DFT results

BEEF-vdW run on SrB2NbO6 (R-3) finished: density of states within about 0.4 eV of the Fermi level = 0.693 states/eV per atom
EAM (force field) run on Ti2Co2Al intermetallic (P4/mbm, #127) (remark: doubtful: it relaxed to a cell whose proportions differ from the given one's by over 8%) finished: lowest optical phonon at the zone centre (negative if imaginary) = -50.39 cm⁻¹
r²SCAN run on Ca2LaAl9 intermetallic (R-3m, #166), magnesium dopant on a calcium site (MgCa), 1 in 8 finished: substitution energy = 1.1 eV
PBEsol run on Zn3STe2 (Imm2, #44) finished: shear modulus (Hill average) = 26.99 GPa, Young's modulus (Hill average) = 69.99 GPa, Poisson's ratio (Hill average) = 0.297, longitudinal speed of sound in a polycrystal = 4.153 km/s, transverse speed of sound in a polycrystal = 2.233 km/s
HISS run on SrZn3 intermetallic (Pmmn, #59), (100) surface, 8.6 Å film finished: computed band gap = 0.0 eV
HSE06 run on rubidium barium bromide RbBaBr3 (Pmmn, #59), (100) surface, 9.8 Å film finished: electron affinity = 1.9 eV
LDA run on manganese selenide MnSe (P4/nmm, #129), bismuth dopant on a selenium site (BiSe), 1 in 16 (remark: doubtful) finished: net spin moment of the cell = 0.268 μB, largest spin moment on one atom = 4.261 μB
MS-PBEl run on La2Ni3Zn5 intermetallic (P-4m2, #115), neutral nickel vacancy (VNi) (4-fold site), 30-atom cell finished: density of states within about 0.4 eV of the Fermi level = 0.600 states/eV per atom
PET-MAD-S 1.6 (machine-learned potential) run on palladium lead fluoride PdPbF6 (R-3m, #166) (remark: without LO-TO splitting) finished: top optical phonon = 558 cm-1
HSE06 run on Ta3In intermetallic (Pm-3n, #223) finished: density of states within about 0.4 eV of the Fermi level = 1.030 states/eV per atom
r²SCAN+rVV10 run on FeRh5Ga4 intermetallic (P4/mmm, #123) (remark: doubtful: it includes the strain energy of another functional's geometry) finished: energy of formation = -0.7 eV/atom
AM05 run on ZrPd2Sb (P63/mmc) finished: density of states within about 0.4 eV of the Fermi level = 0.557 states/eV per atom
LDA run on V2Ru5Ir intermetallic (Amm2, #38), neutral ruthenium-on-vanadium antisite defect (Ru_V) (site 2 of 2), 32-atom cell finished: density of states within about 0.4 eV of the Fermi level = 1.072 states/eV per atom
PBEsol run on lutetium vanadium oxide LuVO4, (001)-oriented film, about 8 Å thick (on the ordered crystal's own axes), with Se for the outermost O finished: density of states within about 0.2 eV of the Fermi level = 0.401 states/eV per atom, spin polarisation near the Fermi level = 78.45 %, largest spin moment on one atom = 0.805 μB
HSE06 run on CoPtNi2 intermetallic (I4/mmm, #139), (100) surface, 5.4 Å film finished: work function = 4.3 eV
r²SCAN run on L21 MnFe2Si, cobalt dopant on an iron site (CoFe), 1 in 16 (remark: doubtful) finished: substitution energy = -0.8 eV
CAM-B3LYP run on Ag2GeS2Se (Cmc21) finished: computed band gap = 4.3 eV
optB88-vdW run on AlB2-type NbB2 (P6/mmm) finished: density of states within about 0.4 eV of the Fermi level = 0.336 states/eV per atom
LDA run on calcium bismuth tin oxide CaBi2SnO6 (R3, #146), neutral oxygen vacancy (VO) (3-fold site), 40-atom cell, from the pure elements (remark: doubtful: it includes the strain energy of another functional's geometry) finished: defect formation energy = 4.2 eV
N12 run on Yb7Au3 intermetallic (P6_3mc, #186), calcium dopant on an ytterbium site (CaYb) (site 1 of 3), 1 in 28 finished: density of states within about 0.4 eV of the Fermi level = 0.572 states/eV per atom
PBEsol run on potassium magnesium tin telluride K2MgSnTe4 (I-42m, #121) finished: hole mass (harmonic mean over directions) = 0.580 m_e, shear modulus (Hill average) = 11.51 GPa, Young's modulus (Hill average) = 28.83 GPa, elastic constant C11 = 32.58 GPa, elastic constant C12 = 12.04 GPa
r²SCAN+rVV10 run on yttrium copper lead sulfide YCuPbS3 (Pnma, #62), antimony dopant on a lead site (SbPb), 1 in 8 finished: net spin moment of the cell = 1 μB, largest spin moment on one atom = 0.358 μB
rVV10 run on HfTaSe2Te2 (Cm, #8), nanosheet, 3 layers finished: density of states within about 0.2 eV of the Fermi level = 0.506 states/eV per atom
r²SCAN run on Sc3ZnGa2 intermetallic (P4/mmm, #123), neutral gallium vacancy (VGa), 24-atom cell finished: density of states within about 0.4 eV of the Fermi level = 0.616 states/eV per atom
HSE06 run on Hf2Au3 intermetallic (I4/mmm, #139) finished: computed band gap = 0.0 eV
AM05 run on scandium hafnium tantalum carbide Sc2HfTaC4 (P2/m, #10), neutral scandium-on-hafnium antisite defect (ScHf), 32-atom cell, from the pure elements (remark: doubtful: it includes the strain energy of another functional's geometry) finished: defect formation energy = 1.5 eV
PBEsol+D3(BJ) run on barium aluminum sulfide BaAl2S4 (I422, #97), (100) surface, 11.5 Å film (remark: doubtful: it includes the strain energy of another functional's geometry) finished: surface energy = 0.5 J/m2
HSEsol run on Cs2ThCl6 (Fm-3m), (111) surface, 12.3 Å film finished: computed band gap = 6.6 eV
r²SCAN+SOC run on Ca2RuZn6 intermetallic (P-3m1, #164) finished: energy of formation = -0.2 eV/atom
PET-MAD-S 1.6+D3(BJ) (machine-learned potential) run on ordered MgTe0.25S0.75 (Amm2, #38) (remark: doubtful: the cell and its end members may not have kept one structure) finished: energy of mixing from MgTe and MgS in the P42/mnm structure = 36.75 meV/atom
PBEsol run on manganese palladium antimonide Mn3Pd12Sb (P4/mmm, #123), neutral antimony-on-manganese antisite defect (SbMn) (site 2 of 2), 32-atom cell, from the pure elements finished: defect formation energy = -1.0 eV
mTASK run on CuCoCr4S8 (F-43m) finished: density of states within about 0.4 eV of the Fermi level = 0.242 states/eV per atom, spin polarisation near the Fermi level = 84.05 %, largest spin moment on one atom = 3.382 μB